Task: estimate the r2SCAN+rVV10 result for InGa2Te3 (C2/m).
Answer: incompressibility 22 GPa

Task: estimate the r2SCAN+rVV10 result for RbYTe4 (P4/nbm).
Answer: formation energy -1.11 eV atom⁻¹

Q: What does r2SCAN+rVV10 give for Na$_8$Ti$_8$S$_{31}$ (P1)?
A: The crystal density is 2.64 g cm⁻³, the decomposition energy ΔE$_d$ (compound minus competing phases) is 16 meV/atom and the cohesive energy is 4.21 eV atom⁻¹.

Q: What does r2SCAN give for a (011)-oriented Mg$_9$Al$_2$P$_8$ surface (Cc)?
A: The surface energy per unit area is 0.77 J/m^2.

Task: estimate the r2SCAN+rVV10 result for RbKNa2Bi2Si2O7(CO3)2 (P1).
Answer: interband spacing to the next-higher band at the electron band edge 0.46 eV, minimum VB1–VB2 splitting over states near the VBM 0.00 eV, effective hole mass m$_h$* along the direction of smallest mass 8.84 m0, hole effective mass in the heaviest direction 48.4 m0, depth of the highest opposite-spin valence state below the valence band maximum 0.00 eV and energy separation to the next band at the valence band maximum 0.06 eV

Task: estimate the r2SCAN result for Pa$_2$Sc$_6$C$_7$ (C2/m) (remark: the magnetic order is undecided).
Answer: maximum magnetic moment on an individual atom 0.10 Bohr magnetons and volume magnetization μ$_{0M}$ 0.00 T

Q: What does r2SCAN give for VOsBe$_2$ (I4/mmm)?
A: The cell volume per atom is 10.9 Å³/atom.

Task: estimate the r2SCAN result for Zn$_2$GaPN$_4$ (Pc).
Answer: crystal density 5.61 g cm⁻³, decomposition energy ΔE$_d$ (compound minus competing phases) -35 meV/atom and cohesive energy 4.15 eV atom⁻¹

Task: estimate the r2SCAN+rVV10 result for 2H-niobium ditelluride (P6$_3$/mmc).
Answer: incompressibility 33 GPa

Task: estimate the r2SCAN+rVV10 result for a (301)-oriented KAgCuSbS$_4$ surface (I-4).
Answer: surface energy per unit area 0.35 J/m^2

Task: estimate the r2SCAN result for Hf$_3$Te$_2$ (I4/mmm).
Answer: net magnetic moment μ 0.00 Bohr magnetons per atom

Q: What does HSE06 give for BeSi$_2$CN$_2$ (Cmc2$_1$)?
A: The formation energy is -0.92 eV atom⁻¹.

Q: What does the study of adsorption in HSE06 (starting from r2SCAN's structures) give for a (120)-oriented Nd$_8$V$_7$SiO$_{32}$ surface (I222)?
A: The H adsorption energy (HSE06) is -3.07 eV.

Q: What does r2SCAN+rVV10 give for CsHf$_{16}$C$_{12}$Sb$_8$ (P-3m1)?
A: The cell volume per atom is 19.7 Å³/atom.

Task: estimate the HSE06 result for RbGa$_2$TiSbO$_8$ (P4$_2$/m).
Answer: calculated direct band gap 4.03 eV

Q: What does HSE06+D3 give for aluminum monotelluride (P6$_3$/mmc)?
A: The formation energy is -0.39 eV atom⁻¹.

Task: estimate the r2SCAN result for PrNiSn2 (Cmcm, #63) (remark: 4f moments left out).
Answer: net magnetic moment μ 0.00 Bohr magnetons per atom

Task: estimate the r2SCAN result for Sc$_2$Zr$_3$Pb$_2$B$_8$ (P-3m1).
Answer: net magnetic moment μ 0.00 Bohr magnetons per atom

Task: estimate the r2SCAN+rVV10 result for LiBa$_2$ScSi$_2$ (P-4m2).
Answer: net magnetic moment μ 0.00 Bohr magnetons per atom

Task: estimate the r2SCAN+U result for a (01-12)-oriented Mg$_3$Ni$_4$O$_8$ surface (R-3m) (on: anion).
Answer: H adsorption energy at an anion site -1.79 eV

Q: What does r2SCAN+rVV10 give for a (11-20)-oriented Na$_2$ThN$_2$ surface (P-3m1) (atoms: as cut)?
A: The IE (semilocal DFT) is 4.01 eV and the electron affinity (semilocal DFT) is 1.74 eV.

Q: What does r2SCAN give for HfZr$_2$Si (P4$_2$/n)?
A: The incompressibility is 122 GPa.

Task: estimate the r2SCAN+rVV10 result for a (11-20)-oriented MgGaSbTe surface (R3m).
Answer: surface energy per unit area 0.55 J/m^2

Task: estimate the r2SCAN+rVV10 result for HgTa$_2$S$_4$ (P2/c) (remark: the magnetic order is undecided).
Answer: net magnetic moment μ 0.11 Bohr magnetons per atom